DFT results

## V_O + N near the interface of a-SiO2 on a-InGaZnO4 (model 2), 0.4 Å into the amorphous SiO2 from interface 1
HSE results
remark: one site in one model; this method missed its lab check
(+1/0) charge transition level above the VBM of amorphous InGaZnO4: 1.20 eV
(0/-1) charge transition level above the VBM of amorphous InGaZnO4: 1.37 eV